* isolated W adatom on W-doped Cu(111) (25% substitution in the first layer): PBEsol (remark: the same calculation in r2SCAN+rVV10 missed its lab check on metal adatoms; the adatom is metastable, as it's lower once it enters or rearranges the surface; the adatom is partly embedded, or the surface buckles under it; the added element's arrangement is assumed) energy of adsorption from the free atom (negative for stable adsorption) -6.317 eV
* single Ta atom adsorbed on Ru(0001) at a biaxial strain of −1.5%: r2SCAN+rVV10 (remark: this method missed its lab check on metal adatoms) energy of adsorption from the free atom (negative for stable adsorption) -7.927 eV